compound; symmetry; theory; average of the 6 shortest interatomic distances from the As site [angstrom]
ScGaAl2As4; C2/m; r²SCAN; 2.675